compound & symmetry & case & theory & remark & result & measured \\
\hline
TiO2-II & Pbcn, #60 & - & DFT (LDA) & doubtful & electron effective mass 1.92 m_e & TiO2 (anatase, I41/amd): electron mass 1 m_e (single crystal) \\
strontium titanium niobium oxide Sr2TiNbO6 & P4/mmm, #123 & biaxially strained by -2% in the (001) plane & RPBE & - & energy relative to the unstrained cell 12.38 meV/atom; mean in-plane stress, positive in tension -7.860 GPa & - \\
Sn & P4/nmm & -1% uniaxial strain along [001] & DFT (LDA) & - & density of states within about 0.4 eV of the Fermi level 0.551 states/eV per atom; energy relative to the unstrained cell -5.612 meV/atom; uniaxial stress, positive in tension -1.808 GPa & - \\
barium strontium titanium oxide BaSrTi2O6 & Fm-3m, #225 & biaxially strained by +4.5% in the (001) plane & rigid-ion Morse (force field) & - & volume 13 Å³/atom & - \\
Pt2GeSi & P21/m, #11 & under biaxial strain of +3% in the (010) plane, other dimensions fixed & DFT-PBEsol & - & density of states within about 0.2 eV of the Fermi level 0.280 states/eV per atom; energy relative to the unstrained cell 30.31 meV/atom; mean in-plane stress, positive in tension 9.769 GPa & - \\
tungsten molybdenum oxide WMoO6 & - & 2D sheet & hybrid DFT (HSE06) & - & calculated band gap 2.5 eV & - \\
GeSb2Se4 & - & 2D sheet, uniaxial strain of -2% in the sheet plane, transverse to the shortest primitive vector & DFT (r2SCAN) & doubtful & ionization potential 4.9 eV & - \\
barium zirconium titanium oxide Ba3ZrTi2O9 & Amm2, #38 & - & hybrid DFT (HSE06) & - & calculated band gap 3.7 eV & - \\
Ni-Al compound NiAl & R-3m, #166 & biaxially strained by +0.8% in the (0001) plane & DFT (LDA) & - & lowest optical phonon at the zone centre (negative if imaginary) 205.4 cm⁻¹ & - \\
Sr3HfZr2O9 & P4/mmm & +1% uniaxial strain along [001] & DFT (r2SCAN) & - & volume 14 Å³/atom & - \\
BiSbO4 & P21/c, #14 & - & SevenNet-0 (machine-learned potential) & - & formation energy -1.3 eV/atom & - \\
MoWS3Se & P3m1, #156 & - & PBE+D3(BJ) & - & hole mass (harmonic mean over directions) 0.733 m_e & - \\
monoclinic ZrO2 & P21/c & - & DFT (LDA) & doubtful & hole mass (harmonic mean over directions) 2.916 m_e & - \\
cubic perovskite KMgF3 & Pm-3m & - & DFT-PBE & - & bulk modulus 67 GPa & bulk modulus 75.6 GPa (cubic perovskite, 298 K, adiabatic, from single-crystal elastic constants, ultrasonic pulse) \\
gallium aluminum phosphide GaAlP2 & R3m, #160 & - & GFN1-xTB (tight binding) & - & volume 22 Å³/atom & - \\
AlNO4 & I-4, #82 & - & DFT-PBEsol & - & calculated smallest direct gap 6.454 eV & - \\